DFT results

Co3PdNi in R3m, (11-20) surface, 5.1 Å film; DFT (PBEsol); average nearest-neighbour interatomic distance: 2.366 Å; film thickness measured between the outermost atomic centers: 4.196 Å; separation of the closest pair of atoms: 2.309 Å
Ta5Ti3C8 in R3m, Si substituting for C (site 8 of 8), 4.17% Si; DFT (PBEsol); density of states within about 0.4 eV of the Fermi energy: 0.300 states/eV per atom